Simulation summary

We ran rev-vdW-DF2 on Ti(HCl)(NH2)CpCl2 adsorbed on N/Ti-terminated TiN(100) (remark: some starts fell apart, so it may be short-lived) and found that its Ti-N bond length within the adsorbate is 2.06 Å.